Crystal & Space group & Method & Total magnetic moment per atom [μB/atom] \\
\hline
Ag$_5$Eu & F$\bar{4}$3m, cubic & HSE06 & 1.2 \\